Calculated properties

## Al₄Zr₂C₅ [C2/m], Al-site In (site 1 of 2), substitution level 1/12
GGA-PBEsol results
remark: doubtful: it relaxed to a cell whose proportions differ from the given one's by over 8%
density of states within about 0.4 eV of the Fermi level: 0.171 states/eV per atom

## ScTi₂Ir₉ [P4/mmm]
r²SCAN results
density of states within about 0.4 eV of the Fermi level: 0.808 states/eV per atom

## Y₄CSb₂ [Fmmm]
r2SCAN+SOC results
density of states within about 0.4 eV of the Fermi level: 0.691 states/eV per atom

## HfZr₄Ag [P4/mmm]
r2SCAN+rVV10+SOC results
density of states within about 0.4 eV of the Fermi level: 1.039 states/eV per atom